| Formula | Symmetry | System | Functional | Remark | Result |
|---|---|---|---|---|---|
| monoclinic ZrGaH3 | C2/c | N replacing H (next to 2 Ga, 2 H and 1 Zr), substituted fraction x = 1/18 | PBE | doubtful: it includes the strain energy of another functional's geometry | substitution energy E_sub 0.70 eV |
| HCu2PO5 | Pnnm | - | r2SCAN | - | maximum local spin moment 0.727 μ_B |
| trigonal CdZn2S2Se | P3m1 | neutral S monovacancy (next to 1 Cd and 3 Zn), supercell size: 24 atoms, reference: pure elements | r2SCAN | doubtful: it includes the strain energy of another functional's geometry | E_form 3.47 eV |
| orthorhombic TiPtSi | Pnma | (001)-oriented surface, 14.7 Å slab | PET-MAD-S 1.6+D3(BJ) (machine-learned potential) | - | E_surf 2.85 J/m^2 |
| rhombohedral ordered CdI1.5Cl0.5 | R-3m | 2D sheet, 3-layer-thick film | PBE+D3(BJ) | - | average electron effective mass 0.43 m_e |
| monoclinic PtCuAl2 | P21 | (001)-oriented surface, 9.6 Å slab | AM05 | doubtful: it includes the strain energy of another functional's geometry | E_surf 1.55 J/m^2 |
| trigonal SnGe2SeTe2 | P3m1 | (11-20)-oriented surface, 6.3 Å slab | HSE06@PBE | - | calculated bandgap 0.63 eV |
| Ni2In3 | P-3m1 | (0001) surface, 10.6 Å film | LDA | doubtful: it includes the strain energy of another functional's geometry | E_surf 1.31 J/m^2 |
| orthorhombic SrCaGe | Pnma | (100)-oriented surface, 8.2 Å slab | PBE | - | average distance from each atom to its closest neighbor 3.137 Å; slab thickness between the outermost nuclei 7.216 Å; minimum atomic pair distance r_min 2.965 Å |
| rhombohedral ordered CdS0.5Se0.5 | R3m | (11-20)-oriented surface, 8.4 Å slab | AM05 | - | calculated bandgap 1.72 eV |
| ZrTiN2 | R-3m | neutral O interstitial, 28-atom cell, from the pure elements | MACE-MPA-0 (machine-learned potential) | - | E_form 0.20 eV |
| orthorhombic ordered Ge0.5Si0.5O2 | Cmmm | (010)-oriented surface, 6.1 Å slab | PBEsol | - | calculated bandgap 2.41 eV |
| orthorhombic CoNiB2 | Pmn21 | (100)-oriented surface, 4.5 Å slab | LDA | - | calculated bandgap 0.00 eV |
| ordered GeTe0.75Se0.25 | - | Sb replacing Te (site 2 of 2) in a sheet, 16.7% Sb-doped | PBEsol | doubtful | total magnetization of the cell 0.290 μ_B; maximum local spin moment 0.029 μ_B |
| rhombohedral TiNbRu4Al2 | R-3m | (10-10)-oriented surface, 6.2 Å slab | PBE | - | calculated bandgap 0.00 eV |
| triclinic VCrP2Se8 | P1 | neutral Cr on the P site, supercell size: 36 atoms, reference: pure elements | PET-OMat-S (machine-learned potential) | doubtful: it includes the strain energy of another functional's geometry | E_form -0.50 eV |